Simulation summary

crystal  system  functional  Rh–N(ligand ring) bond length (mean) [Å]  average rhodium–water bond length [Å]  count of donated hydrogen bonds to outer-sphere water  H-bond count with outer waters (solute as acceptor)
[Rh(C3H4N2)(H2O)5]³⁺ complex in water  octahedral, singlet, ligand bound by 1 ring N, protonated at ring N; ligand, in any protonation state: imidazole  B3LYP-D4/C-PCM with 12 explicit outer waters  1.999  2.061  10  3